At the GGA-PBEsol level, ordered PdAl<sub>0.25</sub>Ga<sub>0.75</sub> (space group Im-3m) shows a bulk modulus of 161 GPa.

At the HSE06 hybrid DFT level, CoSn<sub>2</sub> (space group I4/mcm) (+1.5% axial strain in the [110] direction) (remark: without LO-TO splitting) shows a highest zone-center phonon of 234 cm-1.

According to OFR2, CHf<sub>3</sub>N<sub>3</sub>Ti (space group Pm-3m) has a formation energy of -1.8 eV/atom.

At the GGA-PBEsol level, CSScY (space group P-3m1) shows a density of 4.422 g/cm³, a mean distance to the nearest neighbour of 2.474 Å, a lattice constant a of 3.542 Å, a lattice constant c of 12.30 Å and a mean distance from the S site to its 6 nearest neighbours of 2.724 Å.

According to GGA-PBEsol, Al<sub>3</sub>NP<sub>2</sub> (space group P-4m2) (-1.5% axial strain in the [001] direction) has a volume of 16 Å³/atom.

At the r2SCAN meta-GGA level, SbScSe (space group P4/nmm) (+1.5% axial strain in the [001] direction) shows a density of states within about 0.2 eV of the Fermi level of 0.410 states/eV per atom, an energy relative to the unstrained cell of 1.604 meV/atom and a uniaxial stress, positive in tension of 1.445 GPa.

At the MACE-MPA-0 (machine-learned potential) level, PbTi<sub>2</sub> (space group Cmcm) shows a lowest optical phonon at the zone centre (negative if imaginary) of 55.97 cm⁻¹.

According to MACE-MPA-0 (machine-learned potential), ScGaCO (space group R-3m) has a lowest optical phonon at the zone centre (negative if imaginary) of 93.20 cm⁻¹.